HSE06 gives the (001) surface of MgZn3Se4 (space group I-42m) (ending in half a plane of Zn over 2 Se, from the bulk band edges) an E_vac − E_VBM of 6.19 eV.
HSE06 gives the (01-18) surface plane of ordered Mg0.5Cd0.5Te (space group R3m, rhombohedral) (terminated by MgCdTe2 over MgCdTe2, from the bulk band edges) an E_vac − E_VBM of 5.99 eV.
HSE06 gives the (011) surface plane of potassium terbium copper sulfide KTb2CuS4 (space group Cmcm, orthorhombic) (terminated by S over K and Tb, from the bulk band edges) (remark: 4f levels left out) an E_vac − E_VBM of 4.69 eV.
r²SCAN gives the (001) surface plane of gadolinium oxide GdO2 (space group C2/m, monoclinic) (terminated by O over Gd, from the bulk band edges) an E_vac − E_VBM of 5.69 eV.
HSE06 predicts that the (10-11) surface plane of ordered Ga0.25Al1.75O3 (space group R-3, rhombohedral) (terminated by 4 O over 4 Al, from the bulk band edges) has an E_vac − E_VBM of 8.03 eV.
HSE06 gives the (101) surface of Bi2TiO5 (space group Pnma) (ending in O over Ti and 2 O, from the bulk band edges) an E_vac − E_VBM of 6.16 eV.
HSE06 gives the (001) surface plane of ordered AgIn0.5Ga0.5Te2 (space group I-4, tetragonal) (terminated by a half-occupied layer of Te over AgGa, from the bulk band edges) an E_vac − E_VBM of 5.06 eV.
HSE06 predicts that the (100) surface of zinc-blende MnSe (space group F-43m) (ending in half a plane of Mn over Se, from the bulk band edges) has an E_vac − E_VBM of 8.02 eV.
HSE06 predicts that the (101) surface plane of tantalum vanadium oxide TaVO5 (space group Pnma, orthorhombic) (terminated by a half-occupied layer of O over Ta, from the bulk band edges) has an E_vac − E_VBM of 9.98 eV.
HSE06 predicts that the (001) surface of Bi2Ge2O7 (space group C2/m) (ending in half a plane of Bi over 3 O, from the bulk band edges) has an E_vac − E_VBM of 4.55 eV.
HSE06 gives the (010) surface of Sn5O2(PO4)2 (space group P-1) (ending in O over O and 2 Sn, from the bulk band edges) an E_vac − E_VBM of 6.57 eV.
HSE06 predicts that the (010) surface plane of ramanite-(Rb) (RbB5O6(OH)4·2H2O) (terminated by H over H, from the bulk band edges) has an E_vac − E_VBM of 7.78 eV.
HSE06 gives the (11-1) surface plane of ordered Cd0.5Zn0.5Te0.75Se0.25 (space group C2, monoclinic) (terminated by Te over CdZn, from the bulk band edges) an E_vac − E_VBM of 5.72 eV.
HSE06 gives the (001) surface plane of BiAsS3 (space group Pnma, orthorhombic) (terminated by S over Bi, from the bulk band edges) an E_vac − E_VBM of 5.82 eV.
HSE06 predicts that the (211) surface plane of potassium indium telluride KInTe2 (space group I4/mcm, tetragonal) (terminated by KIn over Te, from the bulk band edges) has an E_vac − E_VBM of 5.04 eV.
HSE06 predicts that the (114) surface plane of potassium lithium lead oxide KLi3PbO4 (space group P-1, triclinic) (terminated by KLi3PbO4 over KLi3PbO4, from the bulk band edges) has an E_vac − E_VBM of 6.10 eV.
r²SCAN gives the (001) surface plane of Cu2MgSiSe2S2 (space group C2, monoclinic) (terminated by a half-occupied layer of Mg over Se, from the bulk band edges) an E_vac − E_VBM of 5.02 eV.
r²SCAN predicts that the (01-15) surface of Ba2Mg(BO3)2 (space group R-3m) (ending in O over 2 O, from the bulk band edges) has an E_vac − E_VBM of 5.07 eV.
HSE06 gives the (0001) surface of YScO3 (space group R-3) (ending in Sc over 3 O, from the bulk band edges) an E_vac − E_VBM of 4.87 eV.
HSE06 gives the (10-11) surface plane of mercury cadmium oxide HgCd2O3 (space group R-3m, rhombohedral) (terminated by a half-occupied layer of O over Cd, from the bulk band edges) an E_vac − E_VBM of 6.27 eV.
HSE06 gives the (001) surface of Y4Al2O9 (space group P21/c) (ending in half a plane of O over O, Y, Y, O, O, Al, AlO3, Y, Y, O, O, O, O, Y, Y, AlO3, Al, O, O, Y, Y, O and 2 O, from the bulk band edges) an E_vac − E_VBM of 6.92 eV.
r²SCAN+U predicts that the (100) surface of CrTiMoO6 (space group P42nm) (ending in 3 O over CrTiMo, from the bulk band edges) has an E_vac − E_VBM of 6.82 eV.
r²SCAN+rVV10 predicts that the (110) surface plane of ordered Mg0.25Hg0.75S (space group P-43m, cubic) (terminated by MgHgS2 over Hg2S2, from the bulk band edges) has an E_vac − E_VBM of 5.99 eV.
HSE06 gives the (010) surface plane of Na2S2O6·2H2O (space group Pnma, orthorhombic) (terminated by H over H (out of NaH), O, Na (out of NaH) and 2 O, from the bulk band edges) an E_vac − E_VBM of 6.35 eV.